amorphous SiO2 with 4.1 OH per nm², surface Si atom (bonded to H and 3 O; 3.5 Å below the adsorbate-free surface's top heavy atom) beside reacted SiH3(NiPr2) (split into C6H16NSi (on O) and H (on Si)), coverage 0.69 per nm²; r2SCAN on r2SCAN+rVV10 geometries (remark: one small patch, and a learned potential made the glass; the surface is metastable, as it has a lower form; other products may be lower); initial-state Bader charge of Si (no core hole): 3.09 e; net Bader charge of the core-ionized silicon atom, core-hole charge included: 3.06 e
monoclinic HfO$_2$(-111) hydroxylated to 2.3 bridged and 2.3 terminal OH groups/nm², Si atom (bonded to 3 H and Si) of intact adsorbed Si2H6, coverage 0.76 per nm²; r2SCAN on r2SCAN+rVV10 geometries; initial-state Bader charge of Si (no core hole): 1.99 e; net Bader charge of the core-ionized silicon atom, core-hole charge included: 0.89 e; adsorbate Bader electron gain in the core-hole state (overstates charge transfer): 0.20
dimerized Si(100) (2×1) with a monolayer of F, one on each dimer atom, surface Si atom (bonded to F and 3 Si, and to N of the adsorbate; 1.3 Å below the adsorbate-free surface's top heavy atom) beside intact adsorbed N2H4, coverage 0.85 per nm²; r2SCAN on r2SCAN+rVV10 geometries; initial-state Bader charge of Si (no core hole): 1.29 e; net Bader charge of the core-ionized silicon atom, core-hole charge included: 0.12 e
bare β-Si3N4(0001), surface Si atom (bonded to 3 N, and to Cl of the adsorbate; 0.2 Å below the adsorbate-free surface's top heavy atom) beside the adsorbed product of the step HfCl4 → HfCl3* + Cl*, coverage 0.67 per nm²; r2SCAN on r2SCAN+rVV10 geometries (remark: the surface is metastable, as it has a lower form; the product may have lower forms); initial-state Bader charge of Si (no core hole): 3.03 e; net Bader charge of the core-ionized silicon atom, core-hole charge included: 2.87 e
pristine CoSi$_2$(111) terminated by a complete Si–Co–Si triple layer, Si atom (bonded to O and 3 C) of intact adsorbed SiMe3(OH), coverage 0.91 per nm²; r2SCAN on r2SCAN+rVV10 geometries; initial-state Bader charge of Si (no core hole): 2.87 e
bare (001) surface of C54-TiSi$_2$, surface Si atom (bonded to Si and 3 Ti, and to C of the adsorbate; 0.1 Å above the adsorbate-free surface's top heavy atom) beside intact adsorbed CO, coverage 0.64 per nm²; r2SCAN on r2SCAN+rVV10 geometries (remark: the thin slab distorts; the surface is metastable, as it has a lower form); initial-state Bader charge of Si (no core hole): 0.25 e; net Bader charge of the core-ionized silicon atom, core-hole charge included: -0.41 e
hydrogen-passivated Si$_{0.5}$Ge$_{0.5}$(100)-2×1 surface (one H on each dimer atom), surface Si atom (bonded to H, 2 Si and Ge; 0.1 Å below the surface's top heavy atom); r2SCAN on r2SCAN+rVV10 geometries (remark: one random arrangement of the alloy); initial-state Bader charge of Si (no core hole): 0.71 e; net Bader charge of the core-ionized silicon atom, core-hole charge included: -0.53 e
disilicon dinitride oxide (Si$_2$N$_2$O) (Cmc2$_1$), O on the N site adjacent to a N vacancy defect, charge 0, atom: Si with 1 O at 1.66 Å, 1 N at 1.80 Å and 2 Si at 2.30 to 2.47 Å, 1.1 Å from the defect; r2SCAN (remark: the vacancy's electrons may be shared out unevenly); ground-state partial charge on silicon from Bader analysis: 1.89 e; Si Bader charge variation ΔQ with respect to the perfect lattice: -1.24 e